Simulation summary

1. BO adsorbed on the Si-terminated CoSi2(111) surface: r2SCAN+rVV10//rev-vdW-DF2 (remark: the same calculation in rev-vdW-DF2 missed its lab check) formation energy (against BH3(g), H2O(g) and H2(g)) -1.84 eV
2. monoclinic (P21/c) ZrO2 with Zn on 3.12% of the cation sites and compensating vacancies on 1.56% of the O sites, clamped to the polar phase's (111) plane at +2% biaxial strain, in its own lowest orientation, one quasi-random Zr31ZnO63 cell: LDA (remark: not checked against measurements) mean static permittivity (at fixed strain) 20.9, static permittivity normal to the film (at fixed strain, with its long axis at about 55° to the film's normal, its twofold axis at about 55° to the film's normal and the normal within its obtuse angle) 21.8, mean optical permittivity 5.42, lowest principal static permittivity (at fixed strain) 18.3, middle principal static permittivity (at fixed strain) 21.6, highest principal static permittivity (at fixed strain) 22.8